Simulation summary

With DFT-r2SCAN, we obtain for cubic zirconium titanium nitride ZrTi3N4 (space group Pm-3m, no. 221) (300 K) an upper cut-off frequency enclosing 50% of the integrated spectral thermal conductivity κ(ω) of 134 cm⁻¹ and an upper cut-off frequency enclosing 90% of the integrated spectral thermal conductivity κ(ω) of 199 cm⁻¹.
With r2SCAN+U, we obtain for distorted infinite-layer CaFeO2 (600 K) a phonon thermal conductivity (κph) of 4.3 W/m-K, a κL (isotopically pure) of 4.3 W/m-K, a lattice contribution to the thermal conductivity with 100 nm grains of 3.6 W/m-K, a lattice thermal diffusivity αL of 1.4 mm²/s, a volumetric heat capacity at constant volume of 3.08 MJ/(m³ K) and a heat-capacity-weighted anharmonic linewidth-to-frequency ratio in percent of 5.9.